Computed values

| crystal | symmetry | method | volume [Å³ per atom] |
|---|---|---|---|
| Al5Cu3 | Cmm2 | r2SCAN | 13.9 |